DFT results

Within HSE06 fit to orders, Monte Carlo, Ba2CoReO6 (Fm-3m) (transition: Curie) is found to have a Curie temperature from HSE06 energy mapping of 41 K.